Calculations on a neutral Ta monovacancy (site 1 of 2) in C3NbTaTi (P3m1, No. 156) (48-atom cell) with HSE06 yield a density of states within about 0.4 eV of the Fermi level of 0.205 states/eV per atom. With HSE06, we obtain for Ca5Se4Te (I4/m, No. 87) a calculated widest gap near the Fermi level of 2.814 eV and a calculated gap between filled and empty levels of 2.814 eV. Calculations on Pb substituting for Sb (4-fold site) in BaPd2Sb2 (P4/nmm) (1 in 12) with optB88-vdW (remark: doubtful: it includes the strain energy of another functional's geometry) yield a substitution energy of 0.4 eV. With r2SCAN-L, we obtain for Mo2As3 (C2/m) (remark: doubtful: it includes the strain energy of another functional's geometry) a formation energy of -0.3 eV/atom. Calculations on a sheet of TaNiTe2 (Pmna) (2 layers) with r2SCAN+D3(BJ) yield a work function of 4.4 eV. Calculations on FeHf4Pt (P4/mcc, No. 124) with PBEsol yield a density of states within about 0.4 eV of the Fermi level of 1.076 states/eV per atom. Calculations on a neutral Bi monovacancy (next to 1 Se and 5 Te) in Bi3Sb3Se2Te7 (P1, No. 1) (30-atom cell) with r2SCAN+D3(BJ) yield a mean outward shift of the defect site's first shell of neighbours of 0.015 Å and a largest shift of a host atom of 0.530 Å. Calculations on the (11-20) surface of AlCCr2 (R3m, No. 160) (4.2 Å film) with PBEsol yield a density of states within about 0.2 eV of the Fermi level of 0.685 states/eV per atom, a spin polarisation near the Fermi level of 11.98 % and a largest spin moment on one atom of 1.330 μB. Calculations on a Mn-on-vanadium substitution (site 2 of 3) in CrV5 (Cmmm, No. 65) (20% Mn) with M11-L yield a density of states within about 0.4 eV of the Fermi level of 0.991 states/eV per atom. Calculations on a (110) film of CaScAu4 (about 10 Å thick, with Ag for the outermost Au) with r²SCAN yield a work function of 3.5 eV. With r²SCAN, we obtain for the (010) surface of Mo2RuV3 (Cmmm, No. 65) (19.2 Å film) a work function of 4.6 eV. Calculations on a neutral Ti monovacancy (8-fold site) in In3Ti5 (P63/mcm, No. 193) (32-atom cell) with r2SCAN+SOC yield a density of states within about 0.4 eV of the Fermi level of 1.172 states/eV per atom. Calculations on the (11-20) surface of Al3As3InSb (P3m1, No. 156) (4.2 Å film) with PBEsol yield an electron affinity of 3.7 eV. With GW (G0W0 from r2SCAN), we obtain for As3BGaIn (Imm2, No. 44) a calculated widest gap near the Fermi level of 0.460 eV and a calculated gap between filled and empty levels of 0.460 eV. With HISS, we obtain for the (100) surface of Si7C (I-42m) (10.3 Å film) a calculated band gap of 0.7 eV. With PBEsol, we obtain for a neutral In-on-Sb antisite (site 1 of 2) in In5AsSb4 (C2/m) (30-atom cell, from the pure elements) a formation energy of 0.0 eV.